DFT results

Q: What does DFT-HSE06 give for a substitutional Cu impurity at the Al site in alpha-aluminium fluoride [#167] (remark: less sure for a partly filled d or f shell; the host's gap may be too narrow; this method missed its lab check)?
A: The (0/-) defect level above the top of the valence band is 3.98 eV, the (0/-) defect level below the bottom of the conduction band is 6.56 eV, the (-/2-) defect level above the top of the valence band is 9.33 eV and the (-/2-) defect level below the bottom of the conduction band is 1.20 eV.

Q: What does HSE06 ΔSCF on r2SCAN+rVV10 geometries give for a Ti atom (in C9H21O3Ti; bonded to 3 O, and to N of the surface) of the adsorbed product of the step N-H* + Ti(OiPr)4 → N-Ti(OiPr)3* + iPrOH on (0001) surface of β-Si₃N₄ with NH₂ and NH coverages of 6.0 and 6.0 nm⁻² (0.67 nm⁻² coverage) (remark: not checked against measurements; the product may have lower forms; less sure, as electrons probably drifted into a level that the hole pulls down; less sure for a transition metal in a compound)?
A: The core-level Ti 2p3/2 binding-energy shift (relative to Ti bonded to 4 O in gaseous Ti(OiPr)4) is -1.42 eV.

Task: estimate the transition-state theory with Eckart tunneling on ωB97M-V//ωB97X-D3(BJ) result for gas-phase CH₃OH activation by MoCl₄ through oxidative addition to yield MoH(CH₃O)Cl₄ (remark: this method missed its lab check on rates; needs a change of spin, so may be far slower; may be far slower at low pressure; a path in another spin may be far faster).
Answer: decadic logarithm of the fraction of reactive collisions for the singlet pathway in the infinite-pressure limit at 100 °C -35.3, decadic logarithm of the fraction of reactive collisions for the singlet pathway in the infinite-pressure limit at 200 °C -29.0, decadic logarithm of the fraction of reactive collisions for the singlet pathway in the infinite-pressure limit at 300 °C -24.8 and decadic logarithm of the fraction of reactive collisions for the singlet pathway in the infinite-pressure limit at 400 °C -21.8

Q: What does transition-state theory on r2SCAN+rVV10 give for the reaction GaMe3 → GaMe2* + Me* (GaMe3 = trimethylgallium) on clean TiN(100) surface (1.16 nm² supercell, gas pressure 10 Pa) (remark: this method missed its lab check on sticking probabilities; the saddle may be that of another motion; with estimated vibrations)?
A: The Arrhenius activation energy at 250 °C, relative to the adsorbed state is 1.36 eV, the lg(A/s⁻¹) for the forward reaction of the adsorbed reactant, T = 250 °C is 13.4, the log10 of the rate constant from the adsorbed state in s⁻¹ at 250 °C is 0.3, the log10(k_rev/s⁻¹) at 250 °C is 5.9 and the log10(r_fwd / s⁻¹) per site at 250 °C, reverse reaction neglected is -0.2.

Task: estimate the RPBE//rev-vdW-DF2 result for the reaction CHCHO* → HCO* + CH* on Co(0001).
Answer: energy barrier for the surface reaction from the adsorbed initial state 0.73 eV

Q: What does r2SCAN+rVV10 give for one Cu atom on free-standing monolayer 1H-WSe2 with a vacancy of one W and three of its Se neighbours (cut from the upper face) (remark: not checked against measurements; leaving the opening costs more; this method shows no barrier at that structure)?
A: The through-sheet diffusion barrier from below, starting at the landing site is -0.01 eV.

Task: estimate the transition-state theory on r2SCAN+rVV10 result for tricarbonyl(trimethylenemethane)ruthenium adsorbed on a full inhibitor layer of hexanethiol (bound by HexSH → C6H13S* + ½ H2; 5.7 per nm²) on bare Ru(0001) (1.57 nm² cell, gas at 10 Pa) (remark: not checked against measurements; with estimated vibrations).
Answer: common logarithm of the fraction of sites occupied by the intact molecule at equilibrium at 250 °C, disregarding reactions -11.4

Task: estimate the optB88-vdW//rev-vdW-DF2 result for BC adspecies on the Al termination of Al₃Ta(110) (remark: the same calculation in rev-vdW-DF2 missed its lab check).
Answer: E_f [BH₃(g)/CH₄(g)/H₂(g) reference] 1.54 eV

Q: What does RPBE-D3//r2SCAN+rVV10 give for Zr(NEtMe)4 adsorbed on bare Ge(100), with buckled dimers (p(2×2)) (coverage 0.39 per nm², intact) (remark: the same calculation in r2SCAN+rVV10 missed its lab check)?
A: The ΔE_ads (negative means binding) is -1.80 eV.

Q: What does rev-vdW-DF2//r2SCAN+rVV10 give for the reaction OH(surface) + HF(g) → F(surface) + H2O(g) on Si(100)-(2×1) with mixed OH/H termination (one OH and one H on every dimer, all OH on a common side of the row) in which 3.4 OH/nm² have been swapped for F (simulation cell with a 1.18 nm² cross-section parallel to the surface) (remark: r2SCAN+rVV10 missed its lab check on metals)?
A: The integral reaction energy at this coverage, averaged from zero coverage is -0.34 eV and the ΔEr averaged over the coverage interval starting at 2.5 nm⁻² and ending at this coverage is -0.35 eV.

Task: estimate the DFT-r2SCAN result for a Ga atom (bonded to 4 O; 3.96 Å from the defect) at interstitial H (charge +1; as a hydroxyl; nearest metals In at 2.4 Å, Zn at 2.5 Å, Zn at 2.6 Å, In at 2.6 Å and Ga at 2.7 Å) in InGaZnO₄ in the amorphous phase (remark: not checked against measurements; a learned potential made the glass; without the cell's charged background, about 0.2 eV higher per unit of positive charge; with the core hole its sign may differ).
Answer: initial-state chemical shift of the Ga 1s binding energy from its mean in the defect-free film -0.08 eV and initial-state Ga 1s core-level shift (CLS) from the same atom's binding energy in the pristine structure 0.06 eV

Q: What does DFT-HSE06 give for a regular Al-O bond near the interface of amorphous Al2O3 on amorphous In3GaZn2O8 (2.8 Å into the amorphous Al2O3 from interface 2, total charge 0, reaction: Al-O + H2 → Al-H + H-O) (remark: one path at one site in one model; not checked against measurements)?
A: The initial-state energy on the reaction path, measured from the bare neutral site and isolated H₂ is 1.45 eV and the apparent activation energy relative to the separated neutral site and gas-phase H₂ is 2.01 eV.

Task: estimate the RPBE on rescaled r2SCAN geometries result for C at a vacancy trap on the N sublattice of ZrN (zirconium nitride) [#225] (C coordinated by 6 Zr, vacancy formation energy included, C from CH₄ releasing H₂, removed N referenced to elemental N) (remark: not checked against measurements).
Answer: heat of solution without zero-point correction 2.37 eV and solution energy including r2SCAN zero-point energy 1.83 eV

Q: What does HSE06+D3(BJ)//r2SCAN+rVV10 give for an isolated Ru adatom on single-layer WSe₂ (remark: the same calculation in r2SCAN+rVV10 missed its lab check on metal adatoms)?
A: The atomic adsorption energy with respect to the isolated atom (negative means binding) is -2.152 eV.

Q: What does CCSD(T)//ωB97X-D3(BJ) give for dissociative electron attachment to gas-phase AlH(OH)₂ yielding H⁻ and Al(OH)₂ (remark: not checked against measurements)?
A: The thermodynamic threshold energy at 0 K is 2.95 eV.

Task: estimate the DFT-HSE06 result for Cu substitutional at the In site of freestanding single-layer InSe (remark: such sites, shapes and spins missed their lab check).
Answer: total spin magnetization for charge state -2 0.0 μ_B, nearest-neighbor Cu–Se distance in charge state -2 2.49 Å and Bader charge of Cu for the defect in charge state -2 0.23 e

Task: estimate the HSE06+D3(BJ)//r2SCAN+rVV10 result for the GaAs(110)-supported Al_4 cluster (bare support) (unreacted with the surface) (remark: the same calculation in r2SCAN+rVV10 missed its lab check; may include a change of the surface itself; the program warned about an electronic state; the flat form isn't level).
Answer: energy of the heaped or upright form less the flat-lying form 0.01 eV

Task: estimate the vdW-DF2 result for 2-butyne adsorbed on bare Cu(111) (intact molecule, surface coverage 1.14 nm^-2) (remark: the same calculation in r2SCAN+rVV10 missed its lab check).
Answer: ΔE_ads (negative means binding) -0.10 eV

Task: estimate the r2SCAN ΔSCF on r2SCAN+rVV10 geometries result for an S atom (in CH3O3S; bonded to 3 O and C) of reacted MeSO3H (split into CH3O3S (on Mo) and H (on O)) on Mo(110)-(2×1) with 0.5 ML of O in threefold hollow sites (0.89 nm⁻² coverage) (remark: not checked against measurements; other products may be lower).
Answer: core-level S 2p3/2 binding-energy shift (relative to S bonded to 3 O and C in gaseous MeSO3H, after adding the adsorbate-free surface's work function) -1.07 eV, initial-state part of the S 2p3/2 shift (relative to S bonded to 3 O and C in gaseous MeSO3H, after adding the adsorbate-free surface's work function) 1.46 eV and final-state (screening) part of the S 2p3/2 shift (relative to S bonded to 3 O and C in gaseous MeSO3H, after adding the adsorbate-free surface's work function) -2.53 eV

Q: What does DFT-PBEsol give for substitutional Cl on the Ru site at the RuAl(110)/Ti(0001) coincidence interface (Γ = 1/1.26 atoms/nm², 10:18 interface supercell, twisted by 5.3°, Ti lattice strained -2.2% and -4.2%) (remark: the same calculation in r2SCAN missed its lab check; an idealized interface, with no sites tried inside the Ti; a lower structure may exist; a lower, rearranged form isn't counted; the conductor would break within itself first)?
A: The Rice-Wang ΔW_sep per solute, solute retained on the cleaved RuAl surface (< 0 embrittling) is -2.98 eV.

Q: What does ωB97M-V//ωB97X-D3(BJ) give for the pre-reaction complex of the gas-phase oxidative addition Ru(CH₂CHCHCH₂)(CO)₂ + HCl → RuH(CH₂CHCHCH₂)Cl(CO)₂ (S = 0) (remark: not checked against measurements)?
A: The enthalpy relative to the separated reactants at 298 K is -42.7 kJ/mol.

Q: What does r2SCAN ΔSCF on r2SCAN+rVV10 geometries give for a C atom (bonded to 3 H and C; one of 3 alike) of gaseous triethylarsine (AsEt3) (free gas-phase molecule) (remark: its lab check passed, but lacked some of these elements)?
A: The vacuum-referenced C 1s core-level binding energy calibrated against one experimental peak is 290.46 eV, the C 1s binding energy shift relative to C bonded to 4 H in gas-phase CH₄ is -0.38 eV, the initial-state part of BE(C 1s) − BE(1s of C bonded to 4 H in CH₄ gas) is 0.37 eV and the core-hole screening part of the C 1s CLS relative to C coordinated to 4 H in an isolated CH₄ molecule is -0.75 eV.

Task: estimate the HSE06 ΔSCF on r2SCAN+rVV10 geometries result for an O atom (in C2H6AlO3; bonded to C and O; accepting an H bond from O) of the adsorbed product of the step O-AlMe2* + O3 → O-AlMe(CH2-OOOH)* (earlier: AlMe3 monomer binds at O-H and loses Me as CH4) on hydroxylated α-Al2O3(0001), with 15.3 bridging OH per nm² (coverage 0.73 per nm²) (remark: its lab check passed, but had no case like this; the product may have lower forms; less sure, as electrons probably drifted into a level that the hole pulls down).
Answer: O 1s XPS binding energy referred to the vacuum level of the surface before adsorption and calibrated to a single measured peak 537.65 eV and O 1s binding energy shift relative to the substrate peak 3.49 eV

Task: estimate the ωB97M-V/SMD//B3LYP-D4 result for the formation of Si(OH)₄ and AlF(OH)₂(H₂O) from HF and Si(OH)₃(OAl(OH)₂(H₂O)) in an aqueous medium (pure water as a continuum only, non-dissociated solutes at 1 mol/L) (remark: checked against only a few measurements; the continuum hydrates HF too weakly).
Answer: reaction free energy at 25 °C -40.3 kJ/mol and reaction energy (electronic, no ZPE or thermal corrections) -26.8 kJ/mol